Calculated properties

monoclinic HfO2, In–C defect pair (In_Hf–C_O), q = +3, 3-coordinate O site, point group C1
functional: r²SCAN
remark: the structure may be metastable in r2SCAN
average distance between the defect C atom and 3 neighboring O atoms: 1.421 Å
net spin magnetic moment: 0 μ_B

sapphire (Al2O3), vacancy–C defect pair (Va_Al–C_Al), charge state -2, C3 symmetry
functional: RPBE at r2SCAN's lattice
average distance between the defect C atom and 3 neighboring O atoms: 1.296 Å